According to vdW-DF2, ordered Hf1.5Ti1.5CrN4 (Immm) (remark: doubtful: it includes the strain energy of another functional's geometry) has a mixing enthalpy with respect to P4/mmm Ti3CrN4 and P4/mmm Hf3CrN4 of 7.108 meV atom⁻¹.